Calculated properties

crystal	case	functional	remark	result
indium zinc oxide (amorphous, 2 In per 1 Zn)	12 O atoms (those within 4 Å of the defect) at interstitial H (charge -1; as H on metal; nearest metals Zn at 1.6 Å, Zn at 1.7 Å, In at 2.9 Å, In at 3.3 Å and Zn at 3.6 Å)	r2SCAN	not checked against measurements; a learned potential made the glass; usually not the lowest form at this charge; includes a lasting rearrangement of the glass; without the cell's charged background, about 0.2 eV higher per unit of positive charge	average initial-state O 1s core-level binding energy shift relative to the same atoms in the defect-free structure 0.16 eV
gallium zinc oxide (amorphous, 1 Ga per 2 Zn)	11 O atoms (those within 4 Å of the defect) at an O vacancy (charge 0; the missing O was bonded to 1 Ga and 3 Zn; nearest metals Ga at 1.4 Å, Zn at 1.6 Å, Zn at 2.2 Å, Zn at 2.3 Å and Zn at 3.2 Å)	r2SCAN	not checked against measurements; a learned potential made the glass	average initial-state O 1s core-level binding energy shift relative to the same atoms in the defect-free structure 0.04 eV
amorphous multicomponent oxide with In, Ga and Zn cations in a mole ratio of 3:1:1	11 O atoms (those within 4 Å of the defect) at an O vacancy (charge +2; the missing O was bonded to 4 In; nearest metals In at 2.2 Å, In at 2.5 Å, In at 2.6 Å, In at 2.7 Å and In at 3.1 Å)	r2SCAN	not checked against measurements; a learned potential made the glass; without the cell's charged background, about 0.2 eV higher per unit of positive charge	average initial-state O 1s core-level binding energy shift relative to the same atoms in the defect-free structure 0.19 eV
gallium zinc oxide (amorphous, 5 Ga per 1 Zn)	102 O atoms, quenched sample no. 4, free of defects	r2SCAN	not checked against measurements; a learned potential made the glass	mean initial-state ΔE_B(O 1s) for the 30 sites with 2 Ga + 1 Zn coordination (zero at the mean of all O sites) -0.08 eV; mean initial-state ΔE_B(O 1s) for the 4 sites with 2 Ga + 2 Zn coordination (zero at the mean of all O sites) 0.26 eV; average initial-state O 1s binding energy shift of the 54 atoms coordinated by 3 Ga, relative to the average over all O atoms 0.03 eV; mean initial-state ΔE_B(O 1s) for the 8 sites with 3 Ga + 1 Zn coordination (zero at the mean of all O sites) 0.10 eV; average initial-state O 1s binding energy shift of the 3 atoms coordinated by 4 Ga, relative to the average over all O atoms 0.56 eV
amorphous multicomponent oxide with In, Ga and Zn cations in a mole ratio of 1:3:6	11 O atoms (those within 4 Å of the defect) at an O vacancy (charge +2; the missing O was bonded to 2 Ga and 1 Zn; nearest metals Ga at 2.0 Å, Zn at 2.5 Å, Zn at 3.1 Å, Ga at 3.2 Å and Zn at 3.4 Å)	r2SCAN	not checked against measurements; a learned potential made the glass; includes a lasting rearrangement of the glass; without the cell's charged background, about 0.2 eV higher per unit of positive charge	average initial-state O 1s core-level binding energy shift relative to the same atoms in the defect-free structure 0.38 eV
indium zinc oxide (amorphous, 1 In per 3 Zn)	12 O atoms (those within 4 Å of the defect) at interstitial H (charge -1; as H on metal; nearest metals Zn at 1.6 Å, Zn at 2.4 Å, Zn at 2.4 Å, Zn at 2.7 Å and Zn at 3.2 Å)	r2SCAN	not checked against measurements; a learned potential made the glass; usually not the lowest form at this charge; includes a lasting rearrangement of the glass; without the cell's charged background, about 0.2 eV higher per unit of positive charge	average initial-state O 1s core-level binding energy shift relative to the same atoms in the defect-free structure -0.07 eV
gallium zinc oxide (amorphous, 2 Ga per 1 Zn)	13 non-hydroxyl O atoms (those within 4 Å of the defect) at interstitial H (charge -1; as a hydroxyl; nearest metals Ga at 2.5 Å, Zn at 2.5 Å, Ga at 2.5 Å, Ga at 2.7 Å and Ga at 2.8 Å)	r2SCAN	not checked against measurements; a learned potential made the glass; metals trap two of the electrons; without the cell's charged background, about 0.2 eV higher per unit of positive charge	average initial-state O 1s core-level binding energy shift relative to the same atoms in the defect-free structure -0.13 eV
amorphous multicomponent oxide with In, Ga and Zn cations in a mole ratio of 10:1:1	13 non-hydroxyl O atoms (those within 4 Å of the defect) at interstitial H (charge -1; as a hydroxyl; nearest metals In at 2.5 Å, In at 2.7 Å, In at 2.8 Å, Ga at 2.8 Å and Ga at 2.9 Å)	r2SCAN	not checked against measurements; a learned potential made the glass; it may ionize in a larger cell; metals trap two of the electrons, and in HSE06 such forms are almost never as stable as charge +1; without the cell's charged background, about 0.2 eV higher per unit of positive charge	average initial-state O 1s core-level binding energy shift relative to the same atoms in the defect-free structure -0.10 eV
indium gallium oxide (amorphous, 1 In per 2 Ga)	13 non-hydroxyl O atoms (those within 4 Å of the defect) at interstitial H (charge +1; as a hydroxyl; nearest metals Ga at 2.5 Å, Ga at 2.7 Å, Ga at 2.7 Å, In at 2.7 Å and Ga at 3.3 Å)	r2SCAN	not checked against measurements; a learned potential made the glass; without the cell's charged background, about 0.2 eV higher per unit of positive charge	average initial-state O 1s core-level binding energy shift relative to the same atoms in the defect-free structure 0.11 eV
a-InGaZnO4	16 O atoms (those within 4 Å of the defect) at an O vacancy with one H 2.2 Å away (charge -1; as H on metal; the missing O was bonded to 1 In, 1 Ga and 1 Zn; the metals nearest to the vacant site are In at 1.6 Å, Ga at 1.7 Å, Zn at 2.5 Å, Zn at 2.7 Å and Ga at 3.7 Å)	r2SCAN	not checked against measurements; a learned potential made the glass; metals trap two of the electrons, and in HSE06 such forms are almost never as stable as charge +1; without the cell's charged background, about 0.2 eV higher per unit of positive charge	average initial-state O 1s core-level binding energy shift relative to the same atoms in the defect-free structure -0.18 eV
indium zinc oxide (amorphous, 1 In per 5 Zn)	15 O atoms (those within 4 Å of the defect) at an O vacancy with one H 2.3 Å away (charge -1; as H on metal; the missing O was bonded to 1 In and 4 Zn; the metals nearest to the vacant site are Zn at 1.5 Å, Zn at 1.7 Å, Zn at 2.0 Å, Zn at 2.4 Å and In at 2.4 Å)	r2SCAN	not checked against measurements; a learned potential made the glass; it may ionize in a larger cell; metals trap two of the electrons, and in HSE06 such forms are almost never as stable as charge +1; without the cell's charged background, about 0.2 eV higher per unit of positive charge	average initial-state O 1s core-level binding energy shift relative to the same atoms in the defect-free structure -0.12 eV